t-HfO2, S_O | DFT (r2SCAN) (remark: this charge state isn't settled) | d_NN(S–Hf) at q = -2 2.39 angstrom | displacement of S from the lattice site in charge state -2 0.43 angstrom | d_NN(S–Hf) at q = -4 2.40 angstrom | displacement of S from the lattice site in charge state -4 0.32 angstrom